cubic boron arsenide, Mn_{B}, ground-state structure at each charge state q
functional: DD-r2SCAN
remark: not checked against measurements
P_min (q = 0), lowest principal value of the elastic dipole tensor Pij (P > 0 for expansion): 9.0 eV
intermediate eigenvalue of the elastic dipole tensor in charge state 0 (positive for lattice expansion): 18.2 eV
P1 in the 0 charge state (elastic dipole principal values ordered P1 ≥ P2 ≥ P3, positive for dilatation of the crystal): 18.2 eV